DFT results

r2SCAN run on delafossite copper scandium oxide (#166) finished: magnetic moment per atom = 0.00 Bohr magnetons per atom
r2SCAN+D4 run on 2H-LiNbS2 (P63/mmc) finished: magnetic moment per atom = 0.00 Bohr magnetons per atom
r2SCAN run on Ti5Al2C3 MAX phase finished: magnetic moment per atom = 0.00 Bohr magnetons per atom
PBEsol run on tetra-auricupride (CuAu) finished: magnetic moment per atom = 0.00 Bohr magnetons per atom
r2SCAN+rVV10 run on corundum-type gallium sesquioxide finished: magnetic moment per atom = 0.00 Bohr magnetons per atom
r2SCAN run on BaNdO(BO3) (#38) (remark: 4f moments left out) finished: magnetic moment per atom = 0.00 Bohr magnetons per atom
r2SCAN run on Ti3Cr3BP2 (#189) finished: magnetic moment per atom = 0.35 Bohr magnetons per atom
r2SCAN+D4 run on Ti2N2IBr (Pmmn) finished: magnetic moment per atom = 0.00 Bohr magnetons per atom
r2SCAN run on CuPt2S4 (#10) finished: magnetic moment per atom = 0.00 Bohr magnetons per atom
r2SCAN run on K5PdSbH2 (#123) finished: magnetic moment per atom = 0.00 Bohr magnetons per atom
r2SCAN+rVV10 run on CaCu4P2 (#166) finished: magnetic moment per atom = 0.00 Bohr magnetons per atom
r2SCAN run on Rh2CuH3 (P-3m1) finished: magnetic moment per atom = 0.00 Bohr magnetons per atom
r2SCAN+rVV10 run on K2CaSiTe4 (#121) finished: magnetic moment per atom = 0.00 Bohr magnetons per atom
r2SCAN run on Li2Cu2ZrS4 (#12) finished: magnetic moment per atom = 0.00 Bohr magnetons per atom
r2SCAN run on ScAl3(BO3)4 (R32) finished: magnetic moment per atom = 0.00 Bohr magnetons per atom
r2SCAN run on AgZnAlO3 (#160) finished: magnetic moment per atom = 0.00 Bohr magnetons per atom